Computed values

Calculations on V3S2 (I4/mmm, #139) with r2SCAN+rVV10 yield a net spin moment of 0.00 Bohr magnetons per atom.
With r2SCAN meta-GGA, we obtain for Y2Fe3Al9 (Cmcm) a net spin moment of 0.00 Bohr magnetons per atom.
Calculations on Hf2FeCoPt2Al2 (P-4m2, #115) with r2SCAN meta-GGA yield a net spin moment of 0.20 Bohr magnetons per atom.
Calculations on Zr3CoCu2 (Cmmm) with r2SCAN meta-GGA yield a net spin moment of 0.06 Bohr magnetons per atom.
Calculations on Ba5Ga2Bi (I4/mcm, #140) with r2SCAN meta-GGA yield a net spin moment of 0.28 Bohr magnetons per atom.
Calculations on Mn6FeCo5 (Immm, #71) with r2SCAN meta-GGA yield a net spin moment of 1.92 Bohr magnetons per atom.
With r2SCAN meta-GGA, we obtain for Ti8In2Sb (C2/m, #12) a net spin moment of 0.00 Bohr magnetons per atom.
With r2SCAN meta-GGA, we obtain for Tl2Cu3RuF12 (C2/m) a net spin moment of 0.17 Bohr magnetons per atom.
With r2SCAN meta-GGA, we obtain for Sc7Bi (Fm-3m, #225) a net spin moment of 0.39 Bohr magnetons per atom.
Calculations on platinum(V) fluoride (PtF5) (C2/c, #15) with r2SCAN+rVV10 yield a net spin moment of 0.00 Bohr magnetons per atom.
Calculations on Ba4ZrOs3O12 (R-3m, #166) with r2SCAN meta-GGA yield a net spin moment of 0.00 Bohr magnetons per atom.
Calculations on MnScO3 (P21/c) with r2SCAN+U yield a net spin moment of 0.80 Bohr magnetons per atom.
With r2SCAN+U, we obtain for Ca3PuO6 (R-3) a net spin moment of 0.20 Bohr magnetons per atom.
Calculations on chromium(III) tantalate (CrTaO4) (I41md, #109) with r2SCAN+U yield a net spin moment of 0.00 Bohr magnetons per atom.
With r2SCAN meta-GGA, we obtain for UReB3 (P63/mmc, #194) a net spin moment of 0.00 Bohr magnetons per atom.
Calculations on Mn5SnO12 (C2/m, #12) with r2SCAN+U+rVV10 yield a net spin moment of 0.83 Bohr magnetons per atom.
Calculations on Sc2Mg (Cmcm) with r2SCAN meta-GGA yield a net spin moment of 0.35 Bohr magnetons per atom.
With r2SCAN meta-GGA, we obtain for Hf3TiN (Pm-3m, #221) a net spin moment of 0.00 Bohr magnetons per atom.
With r2SCAN meta-GGA, we obtain for La5CoAg2 (Pbam) a net spin moment of 0.03 Bohr magnetons per atom.
With r2SCAN+rVV10, we obtain for Ba9Bi3N2 (P-3m1, #164) a net spin moment of 0.07 Bohr magnetons per atom.
With r2SCAN+U, we obtain for BaSrMn2O5 (P4/mmm, #123) a net spin moment of 0.00 Bohr magnetons per atom.
With r2SCAN meta-GGA, we obtain for CuRh3O6 (Cmmm) a net spin moment of 0.00 Bohr magnetons per atom.
Calculations on C6H16Br4CuN2 (P-1, #2) with r2SCAN+rVV10 yield a net spin moment of 0.00 Bohr magnetons per atom.
With r2SCAN meta-GGA, we obtain for Co2Cu (P-3m1, #164) a net spin moment of 1.19 Bohr magnetons per atom.